DFT results

orthorhombic CuGa2O(SeO3)3 (space group Pmna, no. 53) | r2SCAN | CBM effective mass 17.00 m_0
γ-Ca2SiO4 | r2SCAN | CBM effective mass 0.60 m_0